Simulation summary

Sc2TiN in Immm, cell parameters taken from Sc2ZrN; r2SCAN meta-GGA; density of states N(E) averaged over approximately E_F ± 0.2 eV: 0.790 states/eV per atom; mean Fermi velocity ⟨v_F⟩: 2.448 10⁵ m/s
NaLiSn2Br6 in R3; r2SCAN meta-GGA; static dielectric constant ε_0: 11.3
InGa2AlP2As2 in Cm; evGW0@r2SCAN; computed energy gap: 1.94 eV
CsGaPH in P3m1; evGW@r2SCAN; computed energy gap: 2.91 eV
TlInSeBr6 in I-4; DFT (PBEsol); elastic Debye temperature θ_D: 102.4 K
GdCoSi in P4/nmm; r2SCAN meta-GGA; cell volume per atom: 17.7 Å³ per atom
H5NI2 in Imm2; DFT-LDA (remark: doubtful); directional harmonic mean hole mass ⟨1/m_h*⟩⁻¹: 0.957 m₀
Ti2Au3 in C2/m; HSE06 hybrid DFT (remark: doubtful); frequency of the lowest Γ-point optical mode (negative values denote imaginary frequencies): 82.02 cm^-1
yttrium pentaphosphide in P21/m, uniaxial strain ε = -1.6% along [010]; HSE06 hybrid DFT; cell parameter a: 4.973 angstrom; lattice constant b: 9.235 angstrom; lattice parameter c: 5.358 angstrom; mass per unit volume: 3.362 g cm⁻³; average nearest-neighbour interatomic distance: 2.291 angstrom; distance from yttrium to the closest atom in its first coordination shell: 2.929 angstrom
NaNO2 in C2; r2SCAN meta-GGA (remark: doubtful: it relaxed to a cell whose proportions differ from the given one's by over 8%); enthalpy of formation: -0.92 eV per atom [experimental value: NaNO2 (rhombic, Imm2): formation enthalpy -359 kJ/mol, or -0.93 eV/atom (298 K)]
Fr2KSbH2F4 in I4/mmm; r2SCAN meta-GGA; cell volume per atom: 21.8 Å³ per atom
Nb3Ru2Mo in Amm2; r2SCAN meta-GGA; room-temperature resistivity: 30.1 μΩ·cm
Sr3Fe2O5 in Immm, P = 6 GPa; HSE06 hybrid DFT; cell volume per atom: 13.8 Å³ per atom
Ti4Ta4CrMo in P-1; HSE12s; computed energy gap: 0.00 eV
RbLiCd3O4 in Cm, uniaxial strain ε = +0.5% along [010]; HSE06 hybrid DFT; cell volume per atom: 15.6 Å³ per atom
calcium hexafluoroplumbate(IV) in R-3; DFT (PBEsol) (remark: doubtful: the cell is unstable against strain in DFT); elastic stiffness constant C11: 44.55 GPa; elastic stiffness constant C12: 68.80 GPa; elastic stiffness constant C13: 28.04 GPa; elastic stiffness constant C33: 104.2 GPa; elastic stiffness constant C44: -21.54 GPa
Nb8Cu3Ag in I4mm; r2SCAN meta-GGA; incompressibility: 170 GPa
In2Ga2NAs3 in Cm; PET-OMAD-S (machine-learned potential) (remark: without LO-TO splitting); highest-frequency Γ mode without LO–TO splitting: 543 cm^-1
Cs3SeO4F in P-43m; r2SCAN meta-GGA; cell volume per atom: 24.6 Å³ per atom
Ba2NiLi in R3m; AM05; density of states N(E) averaged over approximately E_F ± 0.2 eV: 1.014 states/eV per atom; mean Fermi velocity ⟨v_F⟩: 2.513 10⁵ m/s
BaSrPb2O6 in Imm2; MS2 (remark: doubtful: it includes the strain energy of another functional's geometry); enthalpy of formation: -1.91 eV per atom
Ba4N2HCl in R-3m; PBE0; elastic stiffness constant C33: 65.16 GPa; elastic stiffness constant C44: 19.39 GPa; Hill-averaged Poisson ratio: 0.279; polycrystalline longitudinal sound velocity: 3.644 km/s; transverse elastic wave velocity in the polycrystal: 2.018 km/s; elastic Debye temperature θ_D: 226.5 K
copper(I) arsenide in Pm-3m; HSE06 hybrid DFT; computed energy gap: 1.72 eV
In2Al5As7 in R3m; DFT-LDA; directional harmonic mean hole mass ⟨1/m_h*⟩⁻¹: 0.165 m₀
Hf2InN in P63/mmc; DFT (PBEsol); density of states N(E) averaged over approximately E_F ± 0.2 eV: 0.354 states/eV per atom
CsK3H4 in I4/mmm, at 3 GPa; HSE06 hybrid DFT; computed direct gap E_g,dir: 3.318 eV
SrNi2In2 in I4/mmm; DFT (PBEsol); enthalpy of formation: -0.20 eV per atom
GaAlInB2N5 in Cm; MACE-MPA-0 (machine-learned potential); incompressibility: 199 GPa
Hg4Se3Te in R3m; WC; computed energy gap: 0.00 eV
HgSn4S5 in R-3m; DFT (PBEsol); enthalpy of formation: -0.39 eV per atom
AgZn2GaO4 in I-42m; r2SCAN meta-GGA; mass per unit volume: 6.107 g cm⁻³; average nearest-neighbour interatomic distance: 1.947 angstrom; cell parameter a: 4.848 angstrom; lattice parameter c: 8.617 angstrom; average Ga-site bond length (4 nearest neighbors): 1.855 angstrom
wurtzite AlN in P63mc, +1% uniaxial strain along [0001], other dimensions held; PET-OMat-S (machine-learned potential); frequency of the lowest Γ-point optical mode (negative values denote imaginary frequencies): 233.8 cm^-1